Calculated properties

With HSE06+D3(BJ), we obtain for Mo substituting for Si near the interface of amorphous SiO2 on single-layer MoS2 (3.1 Å into the amorphous SiO2 from interface 2, at a site bonded to 4 O, Fermi level at the VBM of monolayer MoS2, against bcc Mo and Si) (remark: one site in one model; includes a wider rearrangement of the stack; a hybrid's energy for a metal is a doubtful reference; not checked against measurements) a formation energy (charge 0) of 4.28 eV.
With r2SCAN+rVV10, we obtain for antipolar orthorhombic (Pbca) HfO2 with Al on 6.25% of the cation sites and W on 3.12% of the cation sites (stress-free, one quasi-random Hf29Al2WO64 cell) (remark: not checked against measurements) a computed band gap (counting any defect levels) of 2.99 eV.
With LAK with a full core hole on r2SCAN geometries, we obtain for an O atom (neighbours Zn at 1.98 Å (which has 4 O), Zn at 2.00 Å (4 O), In at 2.10 Å (4 O), In at 2.39 Å (6 O)) in amorphous In-Zn oxide (In:Zn = 1:1) (defect-free, quenched sample 6, 1 eV broadening, energy scale calibrated to ZnO's measured peak) (remark: such values missed their lab check; a learned potential made the glass) an onset of the O K-edge absorption (where the cross-section reaches 0.25 Mb) of 531.64 eV, a centroid of the O K-edge absorption (over 528 to 548 eV) of 538.44 eV, a peak energy of the O K-edge absorption (1st of 3 peaks) of 533.7 eV, a peak energy of the O K-edge absorption (2nd of 3 peaks) of 538.3 eV and a peak energy of the O K-edge absorption (3rd of 3 peaks) of 547.0 eV.
Calculations on an ordered monolayer of the aminosilane C10H16F9NSi (O-H* + R-SiMe2(NMe2) → O-SiMe2R* + HNMe2, R = 1H,1H,2H,2H-perfluorohexyl) on hydroxylated α-Al2O3(0001) surface with 15.3 bridging OH groups per nm² (grafting density 2.56 molecules/nm², 2 per simulation cell) with rev-vdW-DF2 (remark: this kind of calculation missed its lab check) yield a monolayer thickness (from the uncoated surface's top atom to the molecules', not counting H) of 8.9 Å.
With r2SCAN on HSE06 geometries, we obtain for B_Ga-Fe_Ga in wurtzite GaN (charge 0, spin 5/2, about C1 symmetry, nucleus: Ga with 4 N at 1.94 to 1.95 Å, 3.22 Å from the atom with the most spin) (remark: the isotropic part lacks core polarization; in a test radical the isotropic part was over 25% off the all-electron value) an isotropic ⁶⁹Ga hyperfine coupling a of 8.06 MHz and an axial ⁶⁹Ga hyperfine coupling b (A∥ = a + 2b) of 1.07 MHz.
With r2SCAN, we obtain for the point defect Nb_La in rhombohedral perovskite LaAlO3 a distance from the Nb atom to its nearest neighbour, O (charge -1) of 2.13 Å and a displacement of the Nb atom from the lattice site (charge -1) of 0.84 Å.
With binary-encounter-Bethe (BEB) theory on G0W0 levels//ωB97X-D3(BJ), we obtain for gaseous B(GeH3)Cl2 (name: dichloro(germyl)borane) (remark: not checked against measurements) an electron-impact ionization rate coefficient (Maxwellian electrons, kT = 2 eV) of 2.5e-16 m³/s, an electron-impact ionization rate coefficient (Maxwellian electrons, kT = 3 eV) of 2.5e-15 m³/s, an electron-impact ionization rate coefficient (Maxwellian electrons, kT = 5 eV) of 1.8e-14 m³/s and an electron-impact ionization rate coefficient (Maxwellian electrons, kT = 10 eV) of 9.6e-14 m³/s.
With r2SCAN, we obtain for an O atom (bonded to 2 In and 2 Zn; 2.76 Å from the defect) at interstitial H (charge +1; as a hydroxyl; nearest metals Zn at 2.4 Å, In at 2.5 Å, In at 2.6 Å, In at 2.7 Å and In at 3.0 Å) in a-In–Ga–Zn–O with cation ratio In:Ga:Zn = 5:1:6 (remark: not checked against measurements; a learned potential made the glass; the structure isn't a minimum in HSE06; without the cell's charged background, about 0.2 eV higher per unit of positive charge; with the core hole its sign may differ) an initial-state O 1s binding-energy shift (relative to its element's mean in the defect-free film) of 0.42 eV and an initial-state O 1s binding-energy shift (relative to the same atom without the defect) of 0.26 eV.